Q: What does r2SCAN give for 30° Shockley partial dislocation with an Li interstitial in C (carbon) in Fd-3m (Burgers vector 1/6⟨112⟩, line along ⟨110⟩, glide plane (111), core structure: glide set, with its core atoms paired along the line, one defect per 10.1 Å of line) (remark: this method missed its lab check in Si)?
A: The binding energy to the dislocation (positive if they attract, Fermi level 0.07 eV above the valence band) is 2.80 eV and the binding energy to the dislocation (positive if they attract, Fermi level 4.16 eV above the valence band) is 5.01 eV.

Task: estimate the r2SCAN result for Al on a lattice site neighboring C on a lattice site in diamond-cubic germanium (at the measured lattice, charge -1, C3v symmetry, local vibrational mode: the 2nd highest of 4, 2-fold degenerate).
Answer: harmonic wavenumber 511 cm-1, harmonic wavenumber (64-site cell, one k-point) 522 cm-1 and harmonic wavenumber (¹³C in place of ¹²C at the defect's C) 492 cm-1

Q: What does RPBE-D3//r2SCAN+rVV10 give for CO2 adsorbed on fluorinated rutile SnO2(110) with 4.7 terminal and 4.7 bridging F per nm² (intact molecule, surface coverage 0.78 nm^-2) (remark: not checked against measurements; depends on the slab's thickness)?
A: The adsorption energy (negative if bound) is -0.20 eV.

Task: estimate the HSE06 on r2SCAN+rVV10 geometries result for P21/c ZrO2 with 12.5% of the cations replaced by Eu, charge-balanced by O vacancies at 3.12% site concentration (zero pressure, one Zr28Eu4O62 SQS) (remark: not checked against measurements; a more distorted form of the stress-free polar phase is lower; 4f levels left out).
Answer: highest filled level relative to the polar Pca21 phase's (aligned at the anions) -0.05 eV and lowest empty level relative to the polar Pca21 phase's (aligned at the anions) 0.02 eV

Q: What does LAK on r2SCAN geometries give for a Zn atom (bonded to 4 O; 2.80 Å from the defect) at an O vacancy (charge 0; the missing O was bonded to 1 In, 2 Ga and 1 Zn; nearest metals In at 1.6 Å, Ga at 1.7 Å, Ga at 2.3 Å, Zn at 2.8 Å and Ga at 3.4 Å) in amorphous InGaZnO_x (In/Ga/Zn molar ratio 2/3/1) (remark: such values missed their lab check; a learned potential made the glass)?
A: The quadrupole coupling C_Q of ⁶⁷Zn is 39.8 MHz.

Task: estimate the HSE06 result for a W interstitial in zinc-blende gallium monoarsenide in F-43m (charge +3, spin 3/2, about Td symmetry, nucleus: Ga with 4 As at 2.37 to 2.53 Å and 1 W at 2.69 Å, 2.69 Å from the atom with the most spin, mean of 4 alike) (remark: the isotropic part lacks core polarization).
Answer: principal ⁶⁹Ga hyperfine value (smallest in size) -44.7 MHz, principal ⁶⁹Ga hyperfine value (middle in size) -44.7 MHz and principal ⁶⁹Ga hyperfine value (largest in size) -45.5 MHz

Task: estimate the ωB97X-D3(BJ) result for the SiH2ClCH3 + Al(CH3)3 → SiH2(CH3)2 + Al(CH3)2Cl TS (ligand exchange, gas phase) (singlet reaction channel).
Answer: Si-Cl distance (breaking bond) 2.35 Å, Si-Cl Mayer bond order (breaking bond) 0.62, Al-C distance (breaking bond) 2.05 Å, Al-C Mayer bond order (breaking bond) 0.69, Si-C distance (forming bond) 2.41 Å and Si-C Mayer bond order (forming bond) 0.45

Task: estimate the r2SCAN result for an Sb atom inserted into amorphous La2O3 (net charge +1, Fermi energy at midgap, cell average over ground-state sites) (remark: not checked against measurements; a learned potential made the glass; the glass settled further in some cells).
Answer: solution energy (against bulk Sb) 0.26 eV and solution energy (against a free Sb atom) -2.28 eV

Q: What does r2SCAN ΔSCF give for B replacing Si neighboring a Si-on-Hf antisite in hafnon (hafnium(IV) silicate) (charge -1, atom: O with 1 B at 1.45 Å and 2 Hf at 2.11 to 2.19 Å, 1.4 Å from the defect) (remark: such values missed their lab check)?
A: The core-level O 1s binding-energy shift (relative to the perfect crystal) is -0.74 eV, the initial-state part of the O 1s shift (relative to the perfect crystal) is -0.66 eV and the final-state (screening) part of the O 1s shift (relative to the perfect crystal) is -0.08 eV.

Task: estimate the HSE06-D3(BJ)//r2SCAN+rVV10 result for the reaction OH* + tBuOH → OtBu* + H2O (surface group's replacement) on hydroxylated bixbyite In2O3(111), with 3.4 bridging OH per nm² (1.78 nm² cell) (remark: not checked against measurements).
Answer: adsorption energy before reaction (negative if bound) -1.34 eV

Task: estimate the scalar-relativistic r2SCAN result for an isolated system of two neutral lutetium atoms (lowest-energy state found, with respect to the isolated atoms) (remark: not checked against measurements).
Answer: interaction energy (0.4 Å apart) 9608.7 eV, interaction energy (0.45 Å apart) 6634.9 eV, interaction energy (0.5 Å apart) 4707.4 eV, interaction energy (0.6 Å apart) 2417.1 eV, interaction energy (0.7 Å apart) 1298.3 eV and interaction energy (0.8 Å apart) 731.0 eV

Task: estimate the r2SCAN on HSE06 geometries result for C replacing O neighboring a K interstitial in low quartz (silicon(IV) oxide) (charge 0, spin 1/2, about C1 symmetry, nucleus: O with 2 Si at 1.61 Å, 2.74 Å from the atom with the most spin) (remark: in a test radical the isotropic part was over 25% off the all-electron value).
Answer: isotropic ¹⁷O hyperfine coupling a -6.23 MHz and axial ¹⁷O hyperfine coupling b (A∥ = a + 2b) -1.78 MHz

Task: estimate the r2SCAN+rVV10 result for the reaction Sr(PEt3)* + 2 F* → Sr vacancy + SrF2(PEt3)(g) at a top Sr atom (originally bonded to 7 F) on SrF2(111) (in-plane supercell area: 1.29 nm2) (remark: not checked against measurements).
Answer: desorption energy of the etch product 6.70 eV

Task: estimate the r2SCAN+rVV10 result for the reaction Zr(DME)* + 4 F* → ZrF4(DME)(g) (DME = 1,2-dimethoxyethane) at the added Zr atom (originally bonded to 6 F) on β-ZrF4(100) slab with one ZrF4 unit added (in-plane supercell area: 1.54 nm2) (remark: not checked against measurements).
Answer: desorption energy of the etch product 2.94 eV

Task: estimate the HSE06 on r2SCAN geometries result for Mo on Si's site at the Si core of the Frank partial of vacancy type in SiC in P63mc (4H polytype, Burgers vector 1/4[0001], line along ⟨11-20⟩, fault plane (0001), lowest core structure found, one defect per 12.3 Å of line) (remark: not checked against measurements).
Answer: transition level above the bulk valence band (0/-1, in the bulk) 3.08 eV

Task: estimate the r2SCAN ΔSCF on r2SCAN+rVV10 geometries result for an O atom (in OH; bonded to H, and to Pd of the surface; accepting an H bond from O) of reacted H2O2 (split into 2 × OH (on Pd)) on bare Pd(111) (coverage 0.95 per nm²) (remark: other products may be lower).
Answer: core-level O 1s binding energy (from the Fermi level, calibrated to one measured line) 529.48 eV